Simulation summary

monoclinic HfO2 [P21/c], W on Hf's site next to interstitial H, net spin 2 μB at charge -1 and 1 μB at charge -2, in a metastable form at charge -1
functional: HSE06 + one-dimensional multiphonon theory
remark: such values missed their lab check badly, and real capture can be far faster
σn (direct multiphonon, 300 K, q = -1): 1.7e-18 cm²
σn (direct multiphonon, 150 K, q = -1): 2.2e-19 cm²
σn (direct multiphonon, 450 K, q = -1): 4.7e-18 cm²
direct multiphonon rate coefficient for electron capture at T = 300 K into the defect with initial charge q = -1: 1.6e-11 cm³/s
activation energy of the electron capture cross-section near 300 K, charge state -1: 0.07 eV

bare (101)-oriented anatase TiO₂ substrate, ordered monolayer of the thiol C11H25NS (R-SH → RS* + H*, R = 11-aminoundecyl, H* on a surface anion)
functional: r²SCAN+rVV10 on rev-vdW-DF2 geometries
remark: not checked against measurements; a small difference, which magnifies errors; at one density or more, protons moved, so the layer isn't quite the equation's product
grafting energy per additional molecule between grafting densities of 2.58 and 3.45 nm⁻² (negative = favourable): -1.5 eV
grafting energy per additional molecule between grafting densities of 3.45 and 5.17 nm⁻² (negative = favourable): -2.1 eV

the reaction CHCHCHCHC* → CHCHCHC* + CH* on Si-terminated HfSi(210) (axes b < c < a)
functional: harmonic transition-state theory on r²SCAN+rVV10//rev-vdW-DF2
remark: the same calculation in rev-vdW-DF2 missed its lab check on barriers; the barrier may be too low, as DFT didn't follow the whole path
log10 kf(200 °C) in s⁻¹: 1.7
log10 kf(300 °C) in s⁻¹: 3.7
log10 kf(400 °C) in s⁻¹: 5.1
lg(k_rev/s⁻¹) at 300 °C, site-normalised, unit coverages: 3.4

h-boron nitride [P6₃/mmc], C–Mg complex (C_N–Mg_B), at the measured lattice, charge +1, spin 1/2, about Cs symmetry, nucleus: N with 3 B at 1.44 to 1.45 Å, 2.45 Å from the atom with the most spin, mean of 2 alike, the lower in isotropic coupling's size of 2 such
functional: DD-PBE0 on HSE06 geometries
¹⁴N isotropic hyperfine coupling constant: 6.02 MHz
¹⁴N anisotropic hyperfine constant b (A∥ = a + 2b): 1.84 MHz
¹⁴N quadrupole coupling constant e²qQ/h: -0.16 MHz
N↑ − N↓ in the atom's Voronoi cell: 0.028 electrons

B incorporated in place of trivalent C (bonded to three Si) near the interface between SiO₂ and basal-plane 4H-SiC, 1.0 Å into the 4H-SiC from interface 2, the C face, (000-1), of 4H-SiC against SiO2
functional: DFT-r2SCAN
remark: one site in one model; the same calculation in HSE06 missed its lab check
Fermi level above the 4H-SiC VBM at which charge states +1 and 0 have equal formation energy: 0.01 eV
Fermi level above the 4H-SiC VBM at which charge states 0 and -1 have equal formation energy: 1.70 eV

initially clean InP(110) with 8.2 adsorbed HCl molecules per nm², removal of one surface atom as InCl(g), 1.47 nm² cell
functional: RPBE//r²SCAN+rVV10
remark: not checked against measurements; a rebuilt layer, which a real surface needn't reach; an upper bound
minimum removal energy over the sites sampled, any ligands coming from the surface: 1.97 eV

RuCl₄ + SiH₂Cl₂ → Ru(SiHCl₂)Cl₃ + HCl silylation transition state in the gas phase, singlet path
functional: ωB97X-D3(BJ)
Ru-Cl distance (breaking bond): 2.40 Å
Mayer bond order (MBO) of the Ru–Cl bond being broken: 0.82
H-Si distance (breaking bond): 1.96 Å
Mayer bond order (MBO) of the H–Si bond being broken: 0.21
length of the developing ruthenium–silicon bond: 2.37 Å
forming-bond Ru-Si Mayer BO: 0.75

amorphous indium gallium oxide with an atomic In:Ga ratio of 2:1, In atom (bonded to 4 O and 1 H; to 5 O without the defect; 1.97 Å from the defect) at an O vacancy holding one H (charge -1; as H on metal; the missing O was bonded to 2 In and 1 Ga; nearest metals Ga at 1.9 Å, In at 2.2 Å, In at 2.3 Å, In at 3.0 Å and In at 3.6 Å)
functional: DFT-r2SCAN
remark: such values missed their lab check, which had only other elements; a learned potential made the glass; it may ionize in a larger cell; metals trap two of the electrons, and in HSE06 such forms are almost never as stable as charge +1; includes a lasting rearrangement of the glass
¹¹⁵In quadrupole coupling C_Q (eQV_zz/h): -177 MHz
quadrupolar asymmetry: 0.72